Task: estimate the rev-vdW-DF2 result for atomic H adsorbed on Mo(110) precovered with 1.1 PhMe per nm² (slab cell with a surface area of 1.75 nm²).
Answer: smallest bond length between H of the adsorbate and Mo of the surface 1.94 Å